Simulation summary

Q: What does PBEsol give for CdMgSe2 in P3m1?
A: The elastic tensor component C33 is 74.96 GPa, the elastic tensor component C44 is 13.06 GPa, the ν_VRH is 0.366, the vL (polycrystal) is 3.924 km/s, the transverse acoustic velocity vT in polycrystalline form is 1.802 km/s and the Debye temperature derived from elastic moduli is 201.0 K.